Compound  Space group  System  Method  Remark  Result
bilayer of HfSSe (S-Hf-Se from the bottom) midway between AbC AcB and AbC BaC stacking  -  bottom-up stacking notation, uppercase anions  optB86b-vdW  not checked against measurements  Δφ (electrostatic potential in vacuum, above minus below) -19.1 mV
diamond cubic Si  Fd-3m  Au on Si's site next to interstitial vanadium (V, which isn't a vacancy), charge +1, spin 1/2, about C2v symmetry, nucleus: Si with 4 Si at 2.34 to 2.36 Å, 4.81 Å from the atom with the most spin, mean of 2 alike  DD-PBE0 on HSE06 geometries  the ground state is unsure; may be spin-contaminated  atomic spin population (Voronoi partitioning) 0.016 electrons